Computed values

Task: estimate the r2SCAN result for Li₂S₆UY₂ (space group C2/m, No. 12).
Answer: electron effective mass 13.00 m_e

Q: What does r2SCAN give for LaNaO₈Ru₂ (space group P1, No. 1)?
A: The electron effective mass is 25.00 m_e.

Q: What does r2SCAN give for KO₁₂P₄Rh (space group C2/m, No. 12)?
A: The electron effective mass is 7.70 m_e.

Task: estimate the r²SCAN+rVV10 result for C₁₀H₁₄Cl₂F₅N₃Ti (space group C2/c, No. 15).
Answer: electron effective mass 8.40 m_e

Task: estimate the r²SCAN+rVV10 result for AgCdCl₄ (space group P2₁/c, No. 14).
Answer: electron effective mass 11.00 m_e

Q: What does r²SCAN+rVV10 give for MnTa2S6 (space group C2/m)?
A: The electron effective mass is 2.70 m_e.

Q: What does r²SCAN+rVV10 give for NbO₂Br (niobium dioxide bromide) (space group Pnma, No. 62)?
A: The electron effective mass is 0.74 m_e.

Task: estimate the r²SCAN+U result for AsClFeO₂ (space group P2₁/m, No. 11).
Answer: electron effective mass 13.00 m_e

Q: What does r²SCAN+rVV10 give for HgS₃TlY (space group Cmcm, No. 63)?
A: The electron effective mass is 0.52 m_e.

Task: estimate the r2SCAN result for SrBi2O6 (space group P63/mcm).
Answer: electron effective mass 0.47 m_e

Q: What does r2SCAN give for CsPbF5 (space group Imma)?
A: The electron effective mass is 0.99 m_e.

Task: estimate the r2SCAN result for CaSiF₆·2H₂O (space group P2₁/c, No. 14).
Answer: electron effective mass 0.59 m_e